According to r2SCAN+rVV10, a single F adatom on monolayer MoS2 has a shortest distance to an S atom at the most stable adsorption site of 1.82 Å, a vertical distance above the outermost atom of the clean surface, at the minimum-energy site of 1.67 Å, a net Bader charge at the lowest-energy adsorption site of -0.53 e and an absolute value of the Hirshfeld-projected spin moment on the adatom, most stable site of 0.27 μB.